Calculations on the point defect V_In in Bi3 In1 Mo2 O12 (#15) (under the most favorable growth conditions for the defect) with r2SCAN with HSE06 band edges (remark: further charges may be stable) yield a ΔE_f(q = +2) with the Fermi energy at the VBM of 1.55 eV, a ΔE_f(q = +1) with the Fermi energy at the VBM of 2.30 eV, a ΔE_f(q = 0) with the Fermi energy at the VBM of 4.42 eV, a ΔE_f(q = -1) with the Fermi energy at the VBM of 6.01 eV and a ΔE_f(q = -3) with the Fermi energy at the VBM of 8.60 eV.
Calculations on the (100) surface of Sr2CrNbO6 (Fm-3m) (ending in CrNbO4 over Sr2O2, from the bulk band edges) with HSE06 yield an IP of 5.91 eV.
With r2SCAN+rVV10, we obtain for Bi3 Cl7 Se1 (#156) a ΔH_f of -1.08 eV atom⁻¹.
With r2SCAN, we obtain for the (121) surface of Ca1 Ge2 Sr3 (#72) (top layer Sr, then Sr and SrCa) a displacement of surface strontium atoms away from the middle of the slab of -0.70 Å.
Calculations on N vacancy in Zr3N4 (Pnma) (site 4c at 0.01 0.25 0.77) with r2SCAN with HSE06 band edges (remark: further charges may be stable) yield a full width at half maximum of the emission band at 300 K for hole capture at charge +2 of 0.41 eV.
With r2SCAN+rVV10, we obtain for C4N6 (Cmce) an E_above_hull of 712 meV/atom, a cohesive energy (E_coh) of 5.28 eV atom⁻¹ and a ρ_calc of 1.65 g cm⁻³.
With r2SCAN with HSE06 band edges, we obtain for O vacancy in CdZn3O4 (Pmn21) (site 2a at 0 0.8 0.13, in the growth that favours it most) (remark: further charges may be stable) a defect formation energy E^f for a mid-gap Fermi level of 0.23 eV.
With HSE06, we obtain for the point defect S_Zn in S3 Se1 Zn4 (#215) an E_ZPL (hole capture, initial charge -1) of 1.87 eV, a relaxation energy E_rel (hole capture, initial charge -1) of 1.46 eV, a mean phonon energy of the q → q + 1 hole-capture transition with q = -1 of 12 meV, a lower limit on the Huang–Rhys factor for hole capture by a center of charge -1 of 123.5 and a classical barrier for nonradiative hole capture in charge state -1 of 0.03 eV.
With HSE06, we obtain for Ge_Si–Sn_Si in alpha-quartz SiO₂ an association energy (Fermi energy at the valence band edge, > 0 is attractive) of -0.02 eV, an association energy (Fermi energy at mid-gap, > 0 is attractive) of -0.02 eV and an association energy (neutral defects, > 0 is attractive) of -0.02 eV.
With r2SCAN, we obtain for the (111) surface of Lu2Si2O7 (C2/m) (ending in O over LuO, from the bulk band edges) an IP of 6.75 eV.
With r2SCAN, we obtain for the (001) surface of Ca2 O8 Sn3 (#12) (top layer Ca, then 2 O, from the bulk band edges) an IP of 5.92 eV.
With r2SCAN+rVV10 with HSE06 band edges, we obtain for N on Se's site in cristobalite-like GeSe2 (I-42d) (in the growth that favours it most) (remark: further charges may be stable) a ΔE_f(q = +1) with the Fermi energy at the VBM of 3.07 eV, a ΔE_f(q = 0) with the Fermi energy at the VBM of 3.02 eV and a ΔE_f(q = -1) with the Fermi energy at the VBM of 3.57 eV.
Calculations on the (021) surface of Ga2V3O8 (Cmce) (ending in V over 2 Ga and, on the other side, ending in 2 Ga over 6 O) with r2SCAN yield an average surface energy of 1.02 J/m2 and a mean direction-averaged surface stress (tensile positive) of -1.7 N/m.
With r2SCAN+rVV10 with HSE06 band edges, we obtain for the point defect Rh_W in 2H-WSe₂ (under the most favorable growth conditions for the defect) a ΔE_f(q = -3) with the Fermi energy at the VBM of 6.58 eV.
Calculations on the point defect V_O in Ba2 O8 Sn3 (#12) (lattice site 8j, frac. coords. 0.09 0.22 0.89, grown under conditions where the defect forms most readily) with r2SCAN with HSE06 band edges (remark: further charges may be stable) yield a defect formation energy E^f for a mid-gap Fermi level of 0.49 eV.
Calculations on the (010) surface of 6-MnP₄ (#2) (top layer half a layer of P, then P) with r2SCAN yield an average surface stress (f_xx + f_yy)/2 (positive in tension) of 1.6 N/m.
With r2SCAN, we obtain for the (131) surface of Hf1 N6 Zr5 (#12) (top layer Hf1 N6 Zr5, then Hf1 N6 Zr5) a displacement of surface nitrogen atoms away from the middle of the slab of 0.07 Å, a displacement of surface zirconium atoms away from the middle of the slab of -0.12 Å and a displacement of surface hafnium atoms away from the middle of the slab of -0.12 Å.
Calculations on the point defect V_S in orthorhombic AgInS₂ (site at 0.09 0.13 0.38, multiplicity 4, Wyckoff letter a) with HSE06 yield a (2+/0) level relative to the valence band maximum of 0.62 eV and a (2+/0) level's depth below the conduction band minimum of 0.99 eV.
With r2SCAN+rVV10, we obtain for Br4 I1 In1 (#15) an atomic volume of 39.5 Å³ per atom.
Calculations on the (0001) surface of S1 Se3 W2 (#187) (top layer Se, then W, Se, Se, W, Se and S, from the bulk band edges) with r2SCAN+rVV10 yield a CBM depth below vacuum of 4.48 eV.
With r2SCAN, we obtain for a neutral S vacancy in CuAu-ordered CuInS2 (P-4m2) (S-rich) a formation energy of 2.18 eV.
Calculations on a self-trapped hole in CuGa3As2Se2 (P-4m2) with r2SCAN (remark: no self-trapped carrier was found) yield an E_trap of 0.00 eV.
With HSE06, we obtain for F_O–Hᵢ in bixbyite Y₂O₃ a defect magnetic moment μ in the q = +2 state of 0 μ_B, a defect magnetic moment μ in the q = 0 state of 0 μ_B, a defect magnetic moment μ in the q = -1 state of 1 μ_B and a defect magnetic moment μ in the q = -2 state of 0 μ_B.
With r2SCAN, we obtain for the (105) surface of Cu1 P2 Sm1 (#139) (top layer P, then Cu and, on the other side, top layer Cu, then P) an average surface energy of 1.04 J/m2 and a mean direction-averaged surface stress (tensile positive) of 1.0 N/m.
Calculations on the (011) surface of La2 O5 Sc2 (#74) (top layer half a layer of ScO₂, then La) with r2SCAN yield a specific surface energy of 1.45 J/m2.
With r2SCAN+U, we obtain for a neutral Co vacancy in Ba2CoSi2O7 (P-421m) (Co-rich) a formation energy of 4.77 eV.
Calculations on Asᵢ diffusion in θ-Al₂O₃ (#12) (charge state -1) with HSE06 yield a migration energy (E_m) parallel to [0 1 0] of 0.26 eV.
With r2SCAN, we obtain for the (100) surface of Ir1 Si1 V1 (#62) (top layer V, then Ir) an E_vac − E_F of 3.90 eV.
With r2SCAN with HSE06 band edges, we obtain for the point defect V_Ga in As4 Ga2 Si1 Zn1 (#121) (under the most favorable growth conditions for the defect) (remark: further charges may be stable) a ΔE_f(q = +3) with the Fermi energy at the VBM of 2.27 eV, a ΔE_f(q = +2) with the Fermi energy at the VBM of 2.17 eV, a ΔE_f(q = +1) with the Fermi energy at the VBM of 2.35 eV, a ΔE_f(q = 0) with the Fermi energy at the VBM of 3.24 eV, a ΔE_f(q = -1) with the Fermi energy at the VBM of 3.30 eV and a ΔE_f(q = -2) with the Fermi energy at the VBM of 3.74 eV.
Calculations on the point defect I_Te in Na1 Pr1 Te2 (#227) with HSE06 (remark: 4f levels left out) yield a (1+/0) level relative to the valence band maximum of 1.60 eV and a (1+/0) level's depth below the conduction band minimum of 0.02 eV.
Calculations on Ca_Hf–Lu_Hf in monoclinic HfO₂ (#14) with HSE06 (remark: the host may rearrange around Ca_Hf–Lu_Hf(+1); the host may rearrange around Ca_Hf–Lu_Hf(0)) yield a (1+/0) level relative to the valence band maximum of 0.32 eV and a (1+/0) level's depth below the conduction band minimum of 5.37 eV.
With HSE06, we obtain for the point defect Hᵢ in Hf1 O4 Zr1 (#7) (alloy in an ordered configuration) a defect magnetic moment μ in the q = +1 state of 0 μ_B and a defect magnetic moment μ in the q = -1 state of 0 μ_B.